Simulation summary

Q: What does r2SCAN give for CuIrBa$_2$ (No. 38)?
A: The N(E$_F$) including spin-orbit coupling is 0.35 per eV per atom.